Computed values

Formula	System	Functional	Remark	Result
amorphous InGaZnO4 (cooled at 270 K/ps)	O atom (bonded to 1 In and 3 Ga; to 1 In and 2 Ga without the defect; 2.83 Å from the defect) at an O vacancy holding one H (charge +1; as H on metal; the missing O was bonded to 1 In and 2 Ga; nearest metals Ga at 1.8 Å, Ga at 2.0 Å, In at 2.5 Å, In at 3.2 Å and Zn at 3.2 Å)	LAK on r2SCAN geometries	such values missed their lab check; a learned potential made the glass; includes a lasting rearrangement of the glass; the sign means little, as η is near 1	¹⁷O C_Q 3.73 MHz
amorphous In-Ga-Zn oxide (In:Ga:Zn = 3:1:1)	O atom (of a hydroxyl; neighbours Ga at 1.90 Å (which has 4 O), Zn at 2.00 Å (4 O); H at 0.974 Å; 0.97 Å from the defect) at interstitial H (charge -1; as a hydroxyl; nearest metals Ga at 2.4 Å, Zn at 2.7 Å, Ga at 2.8 Å, Zn at 2.8 Å and Zn at 3.0 Å)	HSE06 on r2SCAN geometries	such values missed their lab check; a learned potential made the glass; it may ionize in a larger cell; metals trap two of the electrons, and in HSE06 such forms are almost never as stable as charge +1; includes a lasting rearrangement of the glass; the sign means little, as η is near 1	¹⁷O C_Q 6.72 MHz; EFG tensor asymmetry 0.89
non-crystalline In–Ga–Zn oxide with [In]:[Ga]:[Zn] = 4:1:1	O atom (bonded to 4 In; 2.94 Å from the defect) (the higher in coupling of 2 such) at interstitial H (charge +1; as a hydroxyl; nearest metals In at 2.5 Å, In at 2.6 Å, In at 2.8 Å, Ga at 3.1 Å and In at 3.1 Å)	DFT-r2SCAN	such values missed their lab check; a learned potential made the glass; the sign means little, as η is near 1	¹⁷O C_Q 2.72 MHz; EFG tensor asymmetry 0.96
non-crystalline In–Ga–Zn oxide with [In]:[Ga]:[Zn] = 3:1:2	O atom (bonded to 3 In and 1 Zn at 2.07 to 2.28 Å), melt-quench model no. 3, without defects	r2SCAN with semicore states	such values missed their lab check; a learned potential made the glass	¹⁷O C_Q 4.07 MHz
amorphous In-Ga-Zn oxide (In:Ga:Zn = 2:2:1)	O atom (bonded to 1 In and 2 Ga at 1.82 to 2.24 Å), defect-free, quenched sample 2	DFT-r2SCAN	such values missed their lab check; a learned potential made the glass	¹⁷O C_Q 4.52 MHz; EFG tensor asymmetry 0.56
non-crystalline In–Ga–Zn oxide with [In]:[Ga]:[Zn] = 1:1:2	O atom (bonded to 2 Ga and 2 Zn; 3.50 Å from the defect) at interstitial H (charge -1; as a hydroxyl; nearest metals Zn at 2.5 Å, Zn at 2.6 Å, Ga at 2.9 Å, In at 3.4 Å and Ga at 3.5 Å)	DFT-r2SCAN	such values missed their lab check; a learned potential made the glass; metals trap two of the electrons, and in HSE06 such forms are almost never as stable as charge +1	¹⁷O C_Q 2.78 MHz; EFG tensor asymmetry 0.45
amorphous In-Zn oxide (In:Zn = 1:3)	O atom (bonded to 2 In and 2 Zn; 3.35 Å from the defect) (the lower in coupling of 2 such) at interstitial H (charge -1; as a hydroxyl; nearest metals Zn at 2.3 Å, Zn at 2.4 Å, In at 2.7 Å, Zn at 2.7 Å and Zn at 2.8 Å)	DFT-r2SCAN	such values missed their lab check; a learned potential made the glass; it may ionize in a larger cell; metals trap two of the electrons, and in HSE06 such forms are almost never as stable as charge +1; the sign means little, as η is near 1	¹⁷O C_Q -1.76 MHz; EFG tensor asymmetry 0.91
non-crystalline In–Ga–Zn oxide with [In]:[Ga]:[Zn] = 4:2:3	O atom (bonded to 1 In, 1 Ga and 2 Zn; 3.48 Å from the defect) at interstitial H (charge -1; as a hydroxyl; nearest metals In at 2.3 Å, Zn at 2.5 Å, In at 2.6 Å, Zn at 2.8 Å and In at 2.9 Å)	LAK on r2SCAN geometries	such values missed their lab check; a learned potential made the glass; metals trap two of the electrons, and in HSE06 such forms are almost never as stable as charge +1; includes a lasting rearrangement of the glass	¹⁷O C_Q -2.00 MHz
a-InZnO (In:Zn = 1:2)	O atom (bonded to 2 In and 2 Zn; 2.80 Å from the defect) at an O vacancy holding one H (charge +1; as H on metal; the missing O was bonded to 2 In and 2 Zn; nearest metals Zn at 2.0 Å, Zn at 2.1 Å, In at 2.1 Å, In at 2.4 Å and Zn at 3.4 Å)	HSE06 on r2SCAN geometries	such values missed their lab check; a learned potential made the glass	¹⁷O C_Q 3.66 MHz
non-crystalline In–Ga–Zn oxide with [In]:[Ga]:[Zn] = 1:1:4	O atom (bonded to 1 In, 1 Ga and 1 Zn; 2.81 Å from the defect) at interstitial H (charge -1; as H on metal; nearest metals Ga at 1.6 Å, In at 2.2 Å, Zn at 2.5 Å, In at 3.4 Å and Ga at 3.5 Å)	DFT-r2SCAN	such values missed their lab check; a learned potential made the glass; usually not the lowest form at this charge; includes a lasting rearrangement of the glass	¹⁷O C_Q 4.10 MHz; EFG tensor asymmetry 0.74
amorphous In-Ga-Zn oxide (In:Ga:Zn = 2:1:1)	O atom (bonded to 2 In and 1 Zn; 3.99 Å from the defect) at interstitial H (charge -1; as H on metal; nearest metals Zn at 1.7 Å, In at 2.0 Å, Ga at 2.7 Å, In at 3.2 Å and In at 3.3 Å)	LAK on r2SCAN geometries	such values missed their lab check; a learned potential made the glass; usually not the lowest form at this charge; the sign means little, as η is near 1	¹⁷O C_Q 4.60 MHz
amorphous In-Ga oxide (In:Ga = 2:1)	O atom (bonded to 2 In and 1 Ga; 3.77 Å from the defect) at interstitial H (charge +1; as a hydroxyl; nearest metals In at 2.5 Å, In at 2.6 Å, Ga at 2.6 Å, In at 2.6 Å and In at 2.7 Å)	DFT-r2SCAN	such values missed their lab check; a learned potential made the glass	¹⁷O C_Q 6.45 MHz; EFG tensor asymmetry 0.28
a-GaZnO (Ga:Zn = 1:1)	O atom (bonded to 1 Ga and 2 Zn at 1.83 to 1.96 Å), melt-quench model no. 2, without defects	r2SCAN with semicore states	such values missed their lab check; a learned potential made the glass	¹⁷O C_Q 5.50 MHz
amorphous In-Ga-Zn oxide (In:Ga:Zn = 1:3:2)	O atom (bonded to 1 In and 2 Ga at 1.85 to 2.13 Å), defect-free, quenched sample 3	DFT-r2SCAN	such values missed their lab check; a learned potential made the glass	¹⁷O C_Q 4.91 MHz; EFG tensor asymmetry 0.19